DFT results

Task: estimate the r2SCAN+D4 result for monoclinic Ga4Sb3Bi (space group No. 9) (remark: doubtful: it includes the strain energy of another functional's geometry).
Answer: energy relative to the Pm order 0.303 meV/atom

Task: estimate the DFT (PBEsol) result for monoclinic W2NbCN2 (space group No. 8) (Cm site ordering, fraction of unlike pairs = 67%) (remark: doubtful: it includes the strain energy of another functional's geometry).
Answer: energy relative to the Pm order 11.48 meV/atom

Task: estimate the PET-MAD-S 1.6 (machine-learned potential) result for triclinic Ge4SSe3 (space group No. 2) (remark: doubtful: it includes the strain energy of another functional's geometry).
Answer: energy relative to the Pm order -1.151 meV/atom